Simulation summary

With PBEsol ΔSCF on r²SCAN geometries, we obtain for a complex of Ge at the Zr position and Nb at the Zr position (Ge_Zr–Nb_Zr) in monoclinic ZrO2 (charge -1, atom: Nb with 7 O at 1.92 to 2.30 Å, part of the defect) (remark: such values missed their lab check, which had only other elements; less sure, as charge may have moved towards the hole) a Nb 3d XPS chemical shift vs. Nb on the Zr site (q = +1) of -0.81 eV.